DFT results

(001) pyrite-type SiN₂ surface, 8.9 Å film / PBEsol / share of 589 nm light that the free film absorbs 0.000 % / share of 193 nm light that the free film absorbs 14.31 %